Simulation summary

Calculations on the reaction Ru(tmm)(CO)3 → Ru(tmm)(CO)2* + CO (Ru(tmm)(CO)3 = tricarbonyl(trimethylenemethane)ruthenium) at a full inhibitor layer of butanethiol (bound by BuSH + F* → C4H9S* + HF; 4.2 per nm²) on amorphous HfO2 bearing 6.7 fluorine atoms per square nanometer (1.19 nm² supercell) with optB88-vdW//r²SCAN+rVV10 (remark: not checked against measurements; a surface atom is drawn up, over an unknown barrier; one patch of a glass that a learned potential made; the slab has a lower form) yield an adsorbed-product state energy with respect to the isolated reactants of 2.14 eV and a reaction energy including product desorption, relative to the separated reactants of 2.16 eV.